First-principles data

| formula | symmetry | case | theory | remark | result |
|---|---|---|---|---|---|
| ZrSnTe<sub>4</sub> | Cmc2<sub>1</sub>, No. 36 | - | rev-vdW-DF2 | - | E<sub>form</sub> -0.5 eV atom⁻¹ |
| PtCu<sub>2</sub> | - | slab cut parallel to the (001) plane, about 11 Å thick, with silver in place of the outermost copper | HSEsol | doubtful | DOS within ~0.2 eV of E<sub>F</sub> 0.314 states/eV per atom |
| Ti2Te3 | C2/m | (010) surface, 5.6 Å film | HSE12s | - | IP 4.5 eV |
| Hf<sub>3</sub>In | P6<sub>3</sub>/mmc, No. 194 | - | PBEsol | - | elastic stiffness c33 222.8 GPa; elastic stiffness c44 53.71 GPa; polycrystalline Poisson's ratio ν (Hill average) 0.294; v<sub>L</sub> (polycrystal) 3.821 km s⁻¹; polycrystalline transverse sound velocity 2.065 km s⁻¹; Θ<sub>D</sub> (elastic) 248.9 K |
| Au<sub>8</sub>InSn<sub>2</sub>(001) surface | C2/m, No. 12 | slab thickness = 19.3 Å | HSE06 | doubtful: it includes the strain energy of another functional's geometry | γ<sub>surf</sub> 0.5 J/m^2 |
| SrAuAg2 | R3m | (11-20) surface, 9.3 Å film | r2SCAN | - | avg. NN distance r<sub>NN</sub> 2.868 Å; z<sub>max</sub> − z<sub>min</sub> of the slab's atomic positions 7.045 Å; shortest interatomic distance 2.743 Å |
| Zr<sub>6</sub>N<sub>6</sub>Te<sub>2</sub>S | P-31m, No. 162 | - | PET-OMAD-S (machine-learned potential) | doubtful: the cell and its end members may not have kept one structure | E<sub>mix</sub> (ref. Zr<sub>2</sub>N<sub>2</sub>Te and Zr<sub>2</sub>N<sub>2</sub>S, both P-3m1) 39.45 meV per atom |
| TaRu<sub>2</sub> | I4<sub>1</sub>/amd, No. 141 | - | PET-OMat-S (machine-learned potential) | - | lowest optical phonon frequency at Γ (imaginary shown as negative) 50.97 cm-1 |
| YPdBC | P4/nmm, No. 129 | - | EV93 | - | DOS within ~0.4 eV of E<sub>F</sub> 0.216 states/eV per atom |
| Hf<sub>2</sub>ZrN | Cmmm, No. 65 | - | PBEsol | - | incompressibility 144 GPa |
| Sn<sub>2</sub>SO<sub>3</sub> | R-3m, No. 166 | - | MACE-MPA-0 (machine-learned potential) | - | E<sub>form</sub> -1.3 eV atom⁻¹ |
| KH<sub>4</sub>MnO<sub>2</sub>Cl<sub>3</sub> | P-1, No. 2 | S atom occupying an O lattice site (S<sub>O</sub>) (site 2 of 2), 1 in every 8 substituted | PBEsol+DMFT | - | largest persistent d-electron local moment in the paramagnet 4.864 μB; maximum equal-time d-shell moment 4.878 μB |
| MnPd<sub>5</sub>S | P4/mmm, No. 123 | vanadium atom occupying a Mn lattice site, 1 in every 4 substituted | PBEsol+DMFT | - | largest persistent d-electron local moment in the paramagnet 4.275 μB; maximum equal-time d-shell moment 4.333 μB |
| HfNiGe2 | Pmn21 | - | r2SCAN | - | E<sub>form</sub> -0.4 eV atom⁻¹ |
| BaIn<sub>2</sub>Sb | P4mm, No. 99 | - | HSE06 | - | DOS within ~0.4 eV of E<sub>F</sub> 0.232 states/eV per atom |
| Zr<sub>3</sub>GeO<sub>8</sub> | I-42m, No. 121 | neutral Ge on the Zr site (Ge<sub>Zr</sub>) (4-fold site), 24 atoms per supercell | M06-SX | - | computed largest energy gap near the Fermi level 6.233 eV; computed energy separation between the highest filled and lowest empty states 6.233 eV |